Computed values

* Sc4Ti2MgZnN2 in I4/mmm: PET-OMat-S (machine-learned potential) shear modulus (Hill average) 75.11 GPa, Young's modulus (Hill average) 182.6 GPa, highest zone-centre vibration of the computed cell 515.0 cm⁻¹, Poisson's ratio (Hill average) 0.216, longitudinal speed of sound in a polycrystal 7.245 km/s, transverse speed of sound in a polycrystal 4.363 km/s
* La2PdCu in Amm2: r²SCAN lowest optical phonon at the zone centre (negative if imaginary) 68.45 cm⁻¹
* TaRuIrAl in Pmmm: r²SCAN density 14.02 g/cm³, mean distance to the nearest neighbour 2.676 Å, lattice constant a 3.373 Å, lattice constant b 4.154 Å, lattice constant c 4.238 Å, mean distance from the Al site to its 12 nearest neighbours 2.784 Å
* In4GaPSb4 in R3m: PET-OMAD-S (machine-learned potential) bulk modulus 45 GPa